Simulation summary

PBE run on orthorhombic SrBaSb [Imm2, orthorhombic] finished: volume = 41.5 Å³ per atom